Computed values

ZnHgMg2S4 (R3m, No. 160) (R3m-ordered, unlike-pair fraction 10%) was studied in PET-OMat-S (machine-learned potential), where its relative energy vs. the R3m ordering with 20% heteroatomic pairs equals -0.162 meV atom⁻¹.

Within r2SCAN, Cd2Zn4SeTe5 (P3m1) is found to have a K0 of 47 GPa.

Sn2Si5C4Ge3 (R3m, No. 160) was studied in rev-vdW-DF2, where its formation enthalpy equals 0.36 eV atom⁻¹.

InPd5 (C2/m, No. 12) (lattice parameters set to Pd5Ag values) was studied in r2SCAN, where its density of states within about 0.2 eV of the Fermi energy equals 0.763 states/eV per atom.